Compound & Symmetry & Functional & Mean static permittivity & Mean polar phonon [meV] & Mean phonon [meV] \\
\hline
Ba2MgB2S6 & #12 & r2SCAN & 12.8 & 31 & 34 \\
ordered GaSb0.125As0.875 & #216 & r2SCAN & 14.4 & 34 & 22 \\